First-principles data

MoC (P-6m2), F trapped at a vacancy of Mo, F next to 5 Mo and 4 C, host C displaced off the lattice sites by DFT-r2SCAN → F LVM energy (lowest of 3 modes, fixed host) 37 meV, intermediate ħω of the three localized F modes in a rigid host lattice 41 meV, ħω_max of the three F modes (fixed host) 47 meV